DFT results

With r2SCAN, we obtain for Sc2CoIn (P4/mmm) an elongation of the equilibrium shape of 1, a flatness of the equilibrium shape of 1.11, a share of the equilibrium shape on its main form of face of 41 %, a mean surface energy of the equilibrium shape of 1.42 J/m², a formation energy of a 5 nm particle of -0.252 eV per atom and a sphericity of the equilibrium shape of 0.95.
With r²SCAN+rVV10, we obtain for NbIn15As16 (I-43m) a formation energy of -0.32 eV per atom.
With HSEsol, we obtain for BaCuSe2 (P21/c) a calculated least direct gap of 2.18 eV, a density of 6.12 g/cm³ and an energy above competing phases of 55 meV/atom.
With HSE06, we obtain for Ag2ZnSiO4 (Pc) a calculated band gap of 2.25 eV.
With an optimally tuned hybrid (PBE-based), we obtain for orthorhombic LaYO3 (Pnma) a tuned share of exact exchange at short range of 24.7 % and a spread of the Wannier function that it's tuned on of 1.29 Å².
Calculations on the (1 0 0) face of SrCa3O4 (Pm-3m) with HSE06, as a correction to r²SCAN (remark: from the mean of two faces 0.8 eV apart) yield an electron affinity by HSE06 of -0.40 eV and an ionisation energy by HSE06 at the most stable face of 4.62 eV.
Calculations on Ba2HfTiO6 (P4mm) with r2SCAN yield a formation energy of -3.53 eV per atom.
With RPBE, we obtain for the (0 0 1) face of ScHf3Si4 (Pmm2) (remark: on the Sc side of (001), next to Sc and Si) a barrier to splitting gaseous N2 in RPBE of 0.49 eV and an energy of N2's fragments side by side in RPBE of -1.65 eV.
With HSE06, we obtain for Cs2NaGaF6 (R-3m) a calculated band gap of 8.75 eV.
With r2SCAN, we obtain for the (1 0 2) face of Si2BAs (I-42d) a surface energy of 1.66 J/m².
Calculations on the (11-3) surface of Li2Ag4In3 (C2/m) with r2SCAN yield a surface energy of 0.69 J/m².
Calculations on the (0001) face of InRu2O6 (P-3m1) with r2SCAN yield a work function of 5.60 eV.
Calculations on the (10-17) face of NaZn4As3 (R-3m) with r2SCAN yield a surface energy of 0.46 J/m².
Calculations on β-Lu2Si2O7 with r²SCAN+rVV10 yield a formation energy of -3.52 eV per atom.
With PET-MAD, by classical dynamics at 300 K, we obtain for Ca4Ni3(CN)2C (C2/m) (temperature: 1600) a linear thermal expansion at 300 K in dynamics under a universal potential of 13.8 10⁻⁶/K.
With r²SCAN+rVV10, we obtain for KAg2SbS4 (I-42m) a density of 4.26 g/cm³, an energy above competing phases of 8 meV/atom and a cohesive energy of 3.27 eV/atom.
Calculations on Na5Sn2 (R-3m) with r2SCAN yield a bulk modulus of 21 GPa.
With r²SCANh, we obtain for Mg7CdZn24O32 (P1) a formation energy of -1.92 eV per atom.
Calculations on Ba3GaN3 (P63/m) with the study of doping limits (r²SCAN, against HSE06's band edges) yield a n-type doping limit below the conduction-band bottom of -0.85 eV, a p-type doping limit above the valence-band top of 1.03 eV and a higher doping limit of 1.03 eV.
Calculations on Y5SbTe4 (I4/mmm) with r2SCAN yield a formation energy of -1.51 eV per atom.
Calculations on the (10-10) face of Zr5Sb3 (P63/mcm) with RPBE yield an adsorption energy of CO by RPBE of -2.02 eV.
With r2SCAN, we obtain for the (1 0 0) face of YAl2N3 (Cmc21) a surface energy of 1.71 J/m².
With r2SCAN, we obtain for interstitial Fe in Sc4In2O9 (P-3c1) a binding energy of one added Fe atom of -4.48 eV, a volume that one added Fe atom takes up of 8.5 Å³ and a change of the cell's net moment with one Fe atom added of 2 μB.
With r²SCAN+rVV10, we obtain for Dy2AgO4 (Cmce) (remark: 4f moments left out) a net magnetic moment of 0.00 μB per atom.
As measured, TiO2 (P42/mnm) has a density of 4.26 g/cm³ (rutile, white pigment) and a cohesive energy of 458 kcal/mol (rutile). Calculations on rutile TiO2 (P42/mnm) with r2SCAN yield a density of 4.25 g/cm³, an energy above competing phases of 14 meV/atom and a cohesive energy of 6.76 eV/atom.
With the study of doping limits (r²SCAN, against HSE06's band edges), we obtain for NaSnN (P63mc) a n-type doping limit below the conduction-band bottom of -0.60 eV and a p-type doping limit above the valence-band top of 0.07 eV.
With r2SCAN, we obtain for LaBiTe (P4/nmm) a shear modulus of 31 GPa and a Young's modulus of 78 GPa.
Calculations on Cu2CdSiSe3S (Cm) with r²SCAN+rVV10 yield a shear modulus of 27 GPa and a Young's modulus of 71 GPa.
With r2SCAN, we obtain for Dy3Au3Bi4 (I-43d) a volume of 25.6 Å³ per atom.
Calculations on AgIn12V3O28 (P1) with r2SCAN yield a volume of 11.9 Å³ per atom.
Calculations on the (0001) face of RbP3O8 (P-3) with r2SCAN (remark: may be polar) yield a surface energy of 1.56 J/m².
Calculations on La2Fe2Si2C (C2/m) with r2SCAN yield a largest atomic moment of 1.68 μB, a magnetisation of 0.00 T, a size of the spin polarisation at Fermi level of 0.00 % and a lead of parallel spins over the best other order of -81 meV per magnetic atom.